{"formula": "a Si vacancy near the interface of SiO2 on Si0.75Ge0.25(110) strained to Si", "case": "0.8 Å into the Si0.75Ge0.25 from interface 1, at a site bonded to 1 O + 3 Si", "xc": "HSE06", "remark": "one site in one model; one charge is only metastable; includes a wider rearrangement of the stack; a charge may be bound only by the small cell; this method missed its lab check; includes rebonding", "position of the vertical +1 → 0 level above the top of the valence band of Si0.75Ge0.25 [eV]": 0.42, "ionic relaxation energy in charge state 0 after a vertical transition from charge state +1 [eV]": 0.50, "ΔQ (+1/0) [amu^½ Å]": 11.6}